YMoB$_{4}$ (space group Pbam)
functional: AMSET without the carriers' screening of phonons (r2SCAN's bands fitted to HSE06's, with spin-orbit coupling)
μ$_{p}$ at 900 K from AMSET: 74 cm²/Vs
peak thermoelectric power factor (PF) for holes calculated with AMSET at 900 K: 80.8 μW/(cm K²)
AMSET thermopower at 900 K for 10¹⁹ cm⁻³ hole doping: 176 μV/K
p-type zT_max at 900 K for an assumed κ$_{lat}$: 2.56
AMSET hole mobility along the second-best axis at 900 K: 38 cm²/Vs
inverse hole lifetime due to polar phonons in the impurity-free crystal at 900 K: 28.4 per ps

DyIr2Si2 (space group P4/nmm)
functional: DFT-r2SCAN
formation enthalpy: -1.2 eV atom⁻¹

KCuO (space group I4/mmm), (001) face
functional: r2SCAN+U
γ$_{surf}$: 0.3 J/m^2

CoPt$_{3}$O$_{6}$ (space group Cmmm)
functional: Boltzmann equation in r2SCAN+U
remark: without scattering by spins
ratio of maximum to minimum directional lattice thermal conductivity at 300 K from the Boltzmann transport equation with r2SCAN+U: 1.77
r2SCAN+U BTE phonon thermal conductivity κ$_{ph}$ in the direction of poorest heat conduction at 300 K: 21.61 W/m-K
average κ$_{lat}$ (r2SCAN+U, 300 K): 28.8 W/m-K

MgCd$_{2}$ZnTe$_{4}$ (space group I-4)
functional: Meep, on r2SCAN with the gap of HSE06
WGP extinction ratio at λ = 193 nm: 25.1 dB
wire-grid pass-axis transmission (193 nm): 29 %

Fe$_{2}$TiAl (space group Fm-3m)
functional: DFT-r2SCAN
volume per atom: 12 Å^3/atom

HfTi3N (space group Pm)
functional: DFT-r2SCAN
formation enthalpy: -0.8 eV atom⁻¹

Ti$_{2}$SnO$_{6}$ (space group P-31m)
functional: B3LYP
formation enthalpy: -2.7 eV atom⁻¹

NiCu$_{7}$ (space group R-3m)
functional: r2SCAN, for the best-conducting or the mean polarisation
remark: above a zero of ε1 at 4.70 eV that is too damped to count
lowest plasmon energy for the electric field along the most conductive direction or averaged over directions: 10.54 eV

A-site-ordered perovskite TmCu3Mn4O12
functional: DFT-r2SCAN
crystal density: 6.82 g/cm3
energy relative to competing phases: 10 meV atom⁻¹
density of states at the Fermi level: 0.20 per eV per atom

Y$_{3}$Ni$_{6}$Zn$_{2}$ (space group Im-3m)
functional: DFT-r2SCAN
elastic shear modulus: 55 GPa
Young's modulus E: 141 GPa

Ba3MoO6 (space group R-3)
functional: DFT-r2SCAN
magnetization M: 0.0 μB per atom

AuAsS (space group Pca21)
functional: a photodiode's simulation (drift-diffusion, with HSE06's gap and AMSET on r2SCAN's bands)
photodiode 3 dB bandwidth: 21.90 GHz
η × f$_{3dB}$: 21.90 GHz
saturation photocurrent density: 1754.9 A/cm²

Hf$_{8}$N$_{5}$ (space group P-4m2)
functional: r2SCAN with spin-orbit coupling
r2SCAN mean spin splitting at E$_{F}$: 28 meV

Au$_{2}$HgGa$_{2}$ (space group P6$_{3}$/mmc)
functional: DFT-r2SCAN
crystal density: 11.89 g/cm3
energy relative to competing phases: 43 meV atom⁻¹
cohesive energy: 2.73 eV atom⁻¹
density of states at the Fermi level: 0.32 per eV per atom

CsCuSe$_{2}$ (space group P2$_{1}$/c), (101) face
functional: DFT-r2SCAN
γ$_{surf}$: 0.2 J/m^2

copper(II) metavanadate (space group P-1)
functional: HSE06, on the structure from r2SCAN+U, of the electrons alone, at long wavelengths
refractive index: 2.122
refractive index anisotropy (Δn): 0.152

Ag$_{4}$Ga (space group P2$_{1}$/m)
functional: DFT-r2SCAN
volume per atom: 17 Å^3/atom

Sc$_{6}$Ni$_{2}$Si (space group Immm)
functional: DFT-r2SCAN
elastic shear modulus: 36 GPa
Young's modulus E: 95 GPa

La2RuRh4B4 (space group Fmmm)
functional: DFT-r2SCAN
formation enthalpy: -0.7 eV atom⁻¹

Ca3SnH2 (space group Cmcm)
functional: DFT-r2SCAN
formation enthalpy: -0.7 eV atom⁻¹

ErIrGe2 (space group Immm), (001) surface
functional: DFT-r2SCAN
γ$_{surf}$: 1.3 J/m^2

ZnIn$_{2}$TeS$_{3}$ (space group P2/m)
functional: r2SCAN+rVV10
a-axis lattice thermal conductivity at 300 K (r2SCAN, phonon BTE): 5.17 W/m-K
lattice thermal conductivity along the b axis at 300 K (BTE, r2SCAN): 6.16 W/m-K
κ$_{L}$ along c at 300 K (r2SCAN-BTE): 1.56 W/m-K
phonon MFP at 50% of cumulative κ$_{L}$ at 300 K from the Boltzmann transport equation with r2SCAN: 69.9 nm
κ$_{L}$ (avg., isotopically pure, 300 K, r2SCAN-BTE): 4.21 W/m-K
r2SCAN BTE 4ph share of heat-carrying phonon scattering at T = 300 K: 9.1 %

HfZrSb (space group P4/nmm), (112) surface
functional: DFT-r2SCAN
γ$_{surf}$: 1.4 J/m^2